Relaxed structures from a DFT study of one Si atom on free-standing graphene with a divacancy rebuilt as three pentagons and three heptagons

They can include metastable forms, forms that only their symmetry keeps from distorting, and reference structures, such as a clean host or a free molecule. Many lattices were held, and may come from another functional. Learned potentials proposed many of the starting structures, and made any amorphous part.

A sheet (70 C and 1 Si atoms), relaxed in r2SCAN+rVV10:
71
Lattice="14.7365 0 0 -7.3683 12.7622 0 0 0 14" pbc="T T F"
C 14.656 0.007 6.143
C 3.756 0.71 6.125
C 6.212 0.717 6.142
C 8.701 0.718 6.14
C 11.241 0.728 6.139
C 2.418 1.231 6.116
C 13.97 1.294 6.142
C 4.979 1.425 6.141
C 7.444 1.423 6.14
C 9.946 1.425 6.139
C 12.457 1.511 6.139
C -0.181 2.705 6.14
C 2.354 2.697 6.136
C 4.904 2.82 6.138
C 7.383 2.843 6.138
C 9.841 2.856 6.138
C 12.244 2.907 6.138
C 1.105 3.386 6.135
C 3.608 3.448 6.139
C 6.135 3.541 6.137
C -1.281 3.599 6.139
C 8.602 3.565 6.137
C 11.024 3.607 6.138
C 1.152 4.86 6.136
C 3.622 4.881 6.137
C -1.274 5.006 6.138
C 6.118 4.957 6.136
C 8.577 4.993 6.136
C 11.006 5.034 6.137
C 2.388 5.585 6.136
C 4.861 5.619 6.136
C -2.503 5.738 6.137
C -0.033 5.661 6.137
C 7.343 5.69 6.136
C 9.778 5.75 6.136
C 2.41 7.028 6.136
C 4.866 7.04 6.136
C -0.025 7.088 6.137
C 7.334 7.117 6.135
C -2.507 7.159 6.137
C 9.757 7.193 6.136
C 3.637 7.744 6.137
C -1.25 7.821 6.138
C 1.208 7.785 6.137
C 6.093 7.771 6.136
C -3.746 7.897 6.137
C 8.52 7.918 6.135
C -1.233 9.237 6.139
C 1.234 9.214 6.138
C 3.655 9.172 6.137
C 6.088 9.179 6.138
C -3.76 9.33 6.14
C 8.473 9.392 6.134
C 0.015 9.935 6.14
C 2.472 9.922 6.138
C 4.876 9.871 6.137
C -2.464 9.958 6.139
C -5.015 10.082 6.135
C 7.186 10.072 6.139
C 5.089 11.267 6.138
C -2.389 11.353 6.142
C 0.076 11.355 6.141
C 2.578 11.353 6.139
C -4.951 11.547 6.114
C 6.601 11.485 6.141
C 3.873 12.05 6.139
C -3.612 12.068 6.126
C -1.157 12.06 6.143
C 1.333 12.06 6.14
C 1.469 0.007 6.161
Si 2.548 0.018 7.886

A sheet (70 C and 1 Si atoms), relaxed in r2SCAN+rVV10:
71
Lattice="14.7365 0 0 -7.3683 12.7622 0 0 0 14" pbc="T T F"
C 14.711 0 6.021
C 8.674 0.709 6.347
C 11.216 0.722 6.348
C 7.417 1.412 6.35
C 9.923 1.418 6.348
C 7.364 2.836 6.35
C 3.597 3.438 6.349
C 8.582 3.555 6.35
C 1.141 4.856 6.349
C 3.608 4.875 6.349
C 8.562 4.982 6.349
C 2.38 5.584 6.349
C 9.768 5.74 6.349
C -2.524 7.151 6.35
C 9.748 7.179 6.347
C -3.76 7.888 6.347
C 8.509 7.907 6.348
C -3.771 9.324 6.348
C 8.466 9.374 6.349
C -5.02 10.096 6.348
C 2.555 11.345 6.349
C 3.847 12.041 6.35
C 1.305 12.053 6.348
C 1.441 -0.001 6.387
C 3.718 0.703 6.356
C 6.184 0.707 6.353
C 2.417 1.232 6.354
C 13.978 1.27 6.386
C 4.937 1.409 6.354
C 12.424 1.499 6.352
C -0.179 2.731 6.354
C 2.348 2.666 6.35
C 4.881 2.809 6.351
C 9.826 2.845 6.35
C 12.232 2.891 6.355
C 1.097 3.389 6.35
C 6.118 3.531 6.35
C -1.288 3.593 6.356
C 11.01 3.593 6.353
C 6.104 4.945 6.35
C -1.286 5.002 6.354
C 10.995 5.024 6.352
C 4.844 5.611 6.351
C -2.517 5.731 6.352
C -0.046 5.654 6.352
C 7.329 5.677 6.35
C 2.399 7.023 6.351
C 4.851 7.032 6.354
C -0.039 7.085 6.351
C 7.323 7.109 6.351
C 3.626 7.739 6.354
C -1.264 7.817 6.35
C 1.193 7.781 6.351
C 6.082 7.76 6.355
C -1.251 9.232 6.35
C 1.214 9.208 6.351
C 3.642 9.169 6.356
C 6.08 9.17 6.357
C -0.004 9.927 6.35
C 2.457 9.918 6.352
C 4.863 9.872 6.358
C -2.487 9.954 6.35
C 7.189 10.031 6.354
C 5.055 11.263 6.355
C -2.431 11.354 6.354
C 0.049 11.351 6.35
C -4.951 11.531 6.353
C 6.61 11.492 6.387
C -3.65 12.06 6.356
C -1.184 12.056 6.353
Si 7.343 12.758 7.979

A sheet (70 C and 1 Si atoms, net moment 1 μB), relaxed in r2SCAN+rVV10:
71
Lattice="14.7365 0 0 -7.3683 12.7622 0 0 0 14" pbc="T T F"
C 12.191 2.98 6.09
C -1.308 3.698 6.092
C 10.967 3.61 6.173
C 11.008 5.014 6.233
C -1.243 5.069 6.173
C -2.482 5.735 6.231
C 12.382 1.632 6.391
C 9.795 2.836 6.42
C -0.232 2.86 6.404
C 0.013 5.701 6.422
C 9.792 5.658 6.501
C -2.432 7.107 6.496
C 9.9 1.428 6.602
C -0.899 1.586 6.573
C 8.549 3.508 6.582
C 1.182 4.906 6.615
C 8.558 4.922 6.623
C 0.055 7.111 6.578
C -1.179 7.812 6.611
C 11.217 0.782 6.656
C 1.086 3.452 6.674
C 8.655 0.706 6.805
C 7.329 2.786 6.786
C 2.427 5.624 6.825
C 9.847 7.027 6.759
C -3.646 7.744 6.759
C 1.288 7.81 6.786
C -1.154 9.205 6.841
C 7.371 1.375 6.867
C 6.075 3.467 6.908
C 3.629 4.887 6.942
C 6.098 4.886 6.931
C 7.338 5.597 6.869
C 2.491 7.067 6.884
C 1.327 9.232 6.894
C 0.085 9.924 6.904
C 1.322 12.06 6.917
C 6.126 0.659 7.044
C 2.302 2.723 6.993
C 4.826 2.749 7.028
C 3.573 3.448 6.993
C 4.878 5.607 7.01
C -2.392 9.873 7.04
C 2.576 9.955 7.017
C 0.073 11.339 6.979
C 2.6 11.388 6.971
C 3.867 12.121 6.971
C 4.836 1.328 7.13
C 4.928 7.036 7.118
C 7.378 6.998 7.083
C 8.639 7.661 7.097
C 3.73 7.785 7.074
C -3.592 9.109 7.075
C 3.8 9.233 7.146
C -1.196 12.012 7.079
C -2.431 11.281 7.196
C -0.325 0.572 7.26
C 3.587 0.609 7.323
C 2.281 1.295 7.315
C 6.179 7.736 7.252
C 5.114 11.42 7.286
C -4.785 9.727 7.415
C 5.049 9.955 7.351
C -3.709 11.927 7.399
C 8.7 8.991 7.465
C 6.257 9.16 7.491
C 1.079 0.543 7.647
C -4.856 11.097 7.572
C 6.387 12.082 7.567
C 7.55 9.716 7.734
Si 8.091 11.478 7.91
